With scalar-relativistic PBE0, we obtain for an isolated pair of neutral Ta and W atoms (lowest electronic state found, head-on collision, by centre-of-mass energy) (remark: not checked against measurements; lacks spin-orbit coupling, which matters here) a distance of closest approach (at 1 eV) of 1.729 Å, a distance of closest approach (at 3 eV) of 1.674 Å, a distance of closest approach (at 10 eV) of 1.555 Å, a distance of closest approach (at 30 eV) of 1.396 Å and a distance of closest approach (at 100 eV) of 1.181 Å.
Calculations on a B atom (in BH2; bonded to 2 H, and to 4 Mo of the surface) of the adsorbed product of the step BH3 → BH2* + H* on bare Mo(110) (coverage 0.89 per nm²) with RPBE ΔSCF on r2SCAN+rVV10 geometries (remark: not checked against measurements; the product may have lower forms) yield a core-level B 1s binding-energy shift (relative to B bonded to 3 H in gaseous BH3, after adding the adsorbate-free surface's work function) of -5.25 eV.